{"compound": "gas-phase oxidative addition of HF to Rh(acac) to give RhH(acac)F", "system": "acac: acetylacetonate", "method": "ωB97X-D3(BJ)", "remark": "a ground state's spin is unsure", "first reactant's Hirshfeld charge on rhodium [e]": 0.36}